DFT results

Au at the Σ19 (116)[1-10] symmetric tilt grain boundary in bcc Mo, most stable interstitial site, one solute atom per 0.61 nm² | r2SCAN (remark: this method missed its lab check) | dopant or impurity segregation energy, bulk Mo substitutional site as zero (negative if trapped): -1.20 eV